At the DFT-PBEsol level, GaAlAsSb [Pmm2] shows a mass per unit volume of 4.735 g/cm^3, a nearest-neighbor distance averaged over all atoms of 2.524 Å, a unit-cell parameter a of 4.174 Å, a b-axis length of 4.175 Å, a c lattice constant of 5.905 Å and a mean As-site bond distance (CN = 4) of 2.496 Å.
At the DFT-PBE level, Sc$_2$AlN$_3$ [C2/c, monoclinic] shows a mass per unit volume of 4.143 g/cm^3, a nearest-neighbor distance averaged over all atoms of 2.140 Å, a unit-cell parameter a of 5.356 Å, a b-axis length of 9.372 Å, a c lattice constant of 5.359 Å and a lattice parameter β (conventional cell) of 108.7 deg.
At the PBE+D3(BJ) level, HfZrCl$_4$F$_4$ [P2, monoclinic] shows a mass per unit volume of 3.600 g/cm^3, a nearest-neighbor distance averaged over all atoms of 2.142 Å, a unit-cell parameter a of 5.677 Å, a b-axis length of 7.036 Å, a c lattice constant of 5.737 Å and a lattice parameter β (conventional cell) of 101.2 deg.
According to DFT-PBEsol, Nb$_2$O$_5$ (niobium pentoxide) [Pmm2, orthorhombic] has a mass per unit volume of 5.126 g/cm^3, a nearest-neighbor distance averaged over all atoms of 1.916 Å, a unit-cell parameter a of 3.807 Å, a b-axis length of 7.314 Å, a c lattice constant of 6.184 Å and a first-shell ⟨d⟩ at the Nb site of 1.994 Å. In the lab, Nb2O5 (phase not stated) shows a density of 4.47 g/cm³.